isolated Bi atom on a single WS$_{2}$ layer by r2SCAN+rVV10 -> distance to the closest S atom at the energetically most favorable site 3.61 Å, h$_{ad}$ at the global-minimum site (zero at the clean surface's outermost atom) 3.11 Å, Bader charge at the lowest-energy site 0.11 e, absolute value of the Hirshfeld-projected spin moment on the adatom, most stable site 2.67 μ_B